rev-vdW-DF2 gives CH2NCH adsorbed on Ni/Si-terminated NiSi(111) a net Bader charge on the adsorbate of -1.90 e, a work function change on adsorption (one adsorbate per 1.16 nm²) of -0.32 eV and a highest harmonic wavenumber of the adsorbate of 3009 cm-1.
r2SCAN+rVV10 predicts that the reaction 1/2 I2(g) → I(surface) on initially bare NiAl(110), after adsorbing 13.0 I per nm² (0.92 nm² cell) (remark: this method missed its lab check; a rebuilt layer, which a real surface needn't reach) has a mean reaction energy (from zero up to this coverage) of -0.94 eV and a mean reaction energy (from 8.7 per nm² up to this coverage) of -0.02 eV.